Computed values

With optB88-vdW//r2SCAN+rVV10, we obtain for the reaction O-H* + HfCl4 → O-HfCl3* + HCl at a full inhibitor layer of phenylphosphonic acid (bound by PhPO3H2 + OH* → PC6H5O3* + H* + H2O; 3.3 per nm²) on amorphous HfO2 with 6.7 OH per 100 Å² of surface (1.19 nm² periodic slab model) (remark: not checked against measurements; one patch of a glass that a learned potential made) a reaction energy (from the separated reactants to the adsorbed products) of -0.67 eV and a reaction energy (from the separated reactants to the separated products) of -0.84 eV.
With r2SCAN+rVV10, we obtain for the reaction [C2H3O2]* + Mo(MeCp)(CO)2(NO) → [C2H3O2]Mo(MeCp)(CO)(NO)* + CO (Mo(MeCp)(CO)2(NO) = dicarbonyl(methylcyclopentadienyl)(nitrosyl)molybdenum) at a full inhibitor layer of acetic acid (bound by AcOH + OH* → C2H3O2* + H2O; 3.4 per nm²), less one molecule per cell, on amorphous SiO2 with 4.1 OH per nm² (1.45 nm² cell) (remark: not checked against measurements; one patch of a glass that a learned potential made; the slab has a lower form) a reaction energy (from the separated reactants to the adsorbed products) of 0.84 eV.
Calculations on the reaction N-H* + Hf(OtBu)4 → N-Hf(OtBu)3* + tBuOH (Hf(OtBu)4 = tetrakis(tert-butoxo)hafnium) on TiN(111), with a full layer of NH in the places of the next N (1.47 nm² cell) with rev-vdW-DF2//r2SCAN+rVV10 (remark: not checked against measurements) yield a reaction energy (from the separated reactants to the separated products) of -0.37 eV.